First-principles data

With r²SCAN+rVV10, we obtain for GaB3N2As2 (Pmm2, no. 25) a hole eff. mass (directional harmonic avg.) of 0.329 m_0.